First-principles data

r2SCAN+rVV10 predicts that orthorhombic bismuth oxysulfide (021)/trigonal lanthanum oxide (0001), lattice match 2 has a work of separation (WoS) of 0.815 J/m^2, a minimum atom–atom distance between film and substrate of 2.23 Å and an interface dipole of 0.435 eV.
r2SCAN+rVV10 with HSE06 band edges gives CsCl-type NdZn(110)/tetragonal Zr3GeO8(001), lattice match 2 (remark: this method failed a lab check: a barrier's change between two metals on one substrate; 4f levels left out) an electron Schottky barrier of 0.714 eV and a hole Schottky barrier of 5.00 eV.
r2SCAN+rVV10 with HSE06 band edges predicts that rhombohedral nickel subsulfide (10-11)/tetragonal barium peroxide (110) (remark: this method failed a lab check: a barrier's change between two metals on one substrate) has an electron Schottky barrier of 2.14 eV and a hole Schottky barrier of 1.72 eV.
HSE06+SOC gives an InAlSb (12.5% In)/AlAsSb (50% Sb) heterostructure, coherently strained to (001)-oriented GaSb a CBO (AlAs0.5Sb0.5 relative to In0.125Al0.875Sb) of -0.324 eV, a VBO (In0.125Al0.875Sb relative to AlAs0.5Sb0.5) of 0.292 eV, a calculated band gap of In0.125Al0.875Sb of 1.35 eV and a calculated band gap of AlAs0.5Sb0.5 of 1.32 eV.
r2SCAN+rVV10 gives Fm-3m Au(100) on P41212 TeO2(101) a minimum atom–atom distance between film and substrate of 2.36 Å and an interface dipole of 0.358 eV.
r2SCAN+rVV10 predicts that L12 VIr3(111)/fcc platinum(111) has a work of separation (WoS) of 5.27 J/m^2, a minimum atom–atom distance between film and substrate of 2.67 Å and a Φ(VIr3) − Φ(Pt) of -0.500 eV.
DFT-r2SCAN predicts that tetragonal Nb-V compound Nb2V (I4/mmm, tetragonal) has a net magnetic moment μ of 0.0 μB/atom.
r2SCAN+rVV10 gives orthorhombic nickel germanide (001)/hexagonal aluminum nitride (11-20) (remark: this method failed a lab check: work of separation) a work of separation (WoS) of 1.96 J/m^2.
r2SCAN+rVV10 with HSE06 band edges predicts that hexagonal SrAgP(0001) grown on trigonal zirconium diselenide (0001) has a VBO (SrAgP relative to ZrSe2) of 0.856 eV and a CBO (SrAgP relative to ZrSe2) of 0.953 eV.
r2SCAN+rVV10 gives P63/mmc Ru(10-10) on I4/mmm Ba4As2O(001), fit 3 a minimum atom–atom distance between film and substrate of 2.50 Å and an interface dipole of 2.83 eV.
HSE06+SOC gives InP/In0.6875Al0.3125P on In0.6875Al0.3125P(001) a CBO (In0.6875Al0.3125P relative to InP) of 0.442 eV, a VBO (InP relative to In0.6875Al0.3125P) of 0.246 eV, a calculated band gap of InP of 1.41 eV and a calculated band gap of In0.6875Al0.3125P of 2.10 eV.
r2SCAN with hybrid band edges predicts that amorphous SrO on 4H-SiC (remark: a learned potential made the glass; this method failed a lab check: barrier for electrons) has a conduction-band offset ΔE_c (SrO relative to 4H-SiC) of -0.871 eV.